Calculated properties

Sc3Fe5Co (P-3m1), (0001) surface / r2SCAN / surface energy 2.22 J/m2
Pt2Ti (Immm, #71), (013) surface / r2SCAN / surface energy 1.98 J/m2
BaNiP (P63/mmc), (11-22) surface, no spin / r2SCAN / surface energy 0.63 J/m2
ordered Sr6.5Ca13.5AlP14 (P3, #143), (0001) surface / r2SCAN (remark: may be polar) / surface energy 0.62 J/m2
PrNiSb (F-43m), (100) surface, no spin / r²SCAN+rVV10 (remark: may be polar) / surface energy 1.28 J/m2
Rh5La6 (Pnnm, #58), (201) surface / r2SCAN / surface energy 1.01 J/m2
spinel trihafnium tetranitride, (100) surface / r2SCAN / surface energy 1.35 J/m2
Sr2La4Al6O18 (Pm, #6), (113) surface / r2SCAN (remark: may be polar) / surface energy 1.45 J/m2
Cu4S3 (R-3m, #166), (01-18) surface / r2SCAN / surface energy 0.36 J/m2
AlW3Hf2 (R-3m, #166), (11-26) surface / r2SCAN / surface energy 2.72 J/m2
PdCuCs2Cl5 (P4/mmm, #123), (111) surface / r2SCAN (remark: perhaps lowered by a distortion) / surface energy 0.15 J/m2
GaHf5Ge3 (P6_3/mcm, #193), (11-22) surface / r2SCAN / surface energy 1.72 J/m2
Ir2MnReHf4 (R-3m, #166), (0001) surface, nonmagnetic calculation / r2SCAN / surface energy 2.90 J/m2
IrRhP (Pnma, #62), (101) surface / r2SCAN / surface energy 1.69 J/m2
Au7Cu11Si2 (Cm, #8), (22-3) surface / r2SCAN / surface energy 1.19 J/m2
NiCu8Ca7O16 (Pmm2, #25), (011) surface / r2SCAN (remark: may be polar) / surface energy 1.09 J/m2
Zr2CaLi2N4 (R-3m, #166), (0001) surface / r2SCAN / surface energy 0.55 J/m2
ThOS (P213), (221) surface / r²SCAN+rVV10 / surface energy 1.09 J/m2
RhZr2B6 (Pbam, #55), (231) surface / r2SCAN / surface energy 2.13 J/m2
NiAs-type nickel monotelluride (P6_3/mmc, #194), (20-21) surface / r2SCAN / surface energy 0.43 J/m2
Al2Ba2Si2O8Te (R-3, #148), (0001) surface / r2SCAN / surface energy 0.67 J/m2
CoTiGe (P-62m, #189), (20-21) surface / r2SCAN / surface energy 1.96 J/m2
Sn2CaCs3Br9 (Ima2, #46), (011) surface / r²SCAN+rVV10 / surface energy 0.22 J/m2
orthorhombic zinc tantalate, (010) surface / r2SCAN / surface energy 1.10 J/m2
Os4HfY (P6_3mc, #186), (10-10) surface / r2SCAN / surface energy 2.56 J/m2
NbBa2TlO6 (R-3, #148), (11-20) surface / r2SCAN / surface energy 1.02 J/m2
TaMgLi3O5 (P-1, #2), (11-1) surface / PBEsol / surface energy 0.79 J/m2
Zn12Mg3GeF32 (Cmmm, #65), (110) surface / r²SCAN+rVV10 / surface energy 0.68 J/m2
Zr3Sc4RbN8 (R-3m, #166), (10-1-3) surface / r2SCAN / surface energy 3.37 J/m2
MoW2Sc (P3m1, #156), (11-20) surface / r2SCAN / surface energy 2.73 J/m2
MnKTe2 (I-4m2, #119), (110) surface / r2SCAN / surface energy 0.08 J/m2
magnesium orthogermanate (P4_122, #91), (001) surface / r2SCAN (remark: may be polar) / surface energy 2.04 J/m2